First-principles data

We ran DFT (PBEsol) on MgZn5Se3Te3 (space group P3m1) (+2.25% shear strain between [11-20] and [0001]) and found that its mean electron effective mass is 0.12 electron masses. When Pb5STe4 (space group I4/mmm) is calculated with GFN1-xTB (tight binding), the shear modulus (Hill average) is 43.30 GPa, the Young's modulus (Hill average) is 112.4 GPa, the elastic constant C11 is 140.3 GPa, the elastic constant C12 is 118.6 GPa, the elastic constant C13 is 3.75 GPa and the elastic constant C33 is 306.8 GPa.